Computed values

With GGA-PBEsol, we obtain for a (001)-oriented surface of HfLa<sub>2</sub>BaO<sub>6</sub> (P2<sub>1</sub>/c, monoclinic) (17.4 Å slab) an ionization energy of 4.0 eV. Calculations on a (11-20)-cut slab of Si<sub>3</sub>C (approx. thickness 8 Å, Ge instead of the outermost Si) with r²SCAN yield a work function of 4.6 eV. Calculations on a neutral As-on-N antisite in B2NAs (P-4m2) (32-atom cell, from the pure elements) with GGA-PBE yield a formation energy E<sub>f</sub> of 0.2 eV. With PET-MAD-S 1.6 (machine-learned potential), we obtain for Al<sub>2</sub>In<sub>3</sub>ScY<sub>2</sub>N<sub>8</sub> (Pm, monoclinic) a transverse acoustic velocity v<sub>T</sub> in polycrystalline form of 3.933 km s⁻¹ and a Debye characteristic temperature from elastic data of 572.8 K. With LDA, we obtain for P<sub>S</sub> (next to 3 Ta) in WTaS<sub>2</sub>Se<sub>2</sub> (P3m1, trigonal) (25% P doping) a DOS near E<sub>F</sub> (about ±0.4 eV) of 0.360 states/eV per atom. Calculations on Zn<sub>2</sub>PBr (P3m1, trigonal) with PBE+D3(BJ) yield a formation energy of -0.4 eV atom⁻¹. With GGA-PBE, we obtain for Sn<sub>2</sub>GeSi<sub>3</sub>N<sub>8</sub> (Pm, monoclinic) a mean interatomic distance between tin and its 4 nearest neighbouring atoms of 2.034 Å. Calculations on In<sub>Si</sub> (next to 2 Mo, 6 Si and 4 Ti) in MoTiSi<sub>2</sub> (Pmm2, orthorhombic) (site fraction 1/16) with revTPSS (remark: doubtful: it includes the strain energy of another functional's geometry) yield a substitution energy E<sub>sub</sub> of 1.7 eV. Calculations on the (110) surface of B2 HfCo (Pm-3m) (11.2 Å film) with PW91 yield a net magnetic moment μ of 0.2 μB/atom. With GGA-PBE, we obtain for a (100)-oriented surface of Nb<sub>3</sub>B<sub>2</sub> (P4/mbm, tetragonal) (12.4 Å slab) an average distance from each atom to its closest neighbor of 2.179 Å, a slab thickness d between the centres of the outermost atoms of 11.17 Å and a closest atom–atom distance of 1.762 Å. With revPBE, we obtain for the (11-20) surface of PdNiAl3 (P3m1) (8.1 Å film) (remark: doubtful: it includes the strain energy of another functional's geometry) an E<sub>surf</sub> of 1.4 J m⁻². Calculations on a (100)-oriented surface of Pd<sub>2</sub>Pt<sub>3</sub> (C2/m, monoclinic) (4.0 Å slab) with GGA-PBEsol yield a work function of 5.3 eV.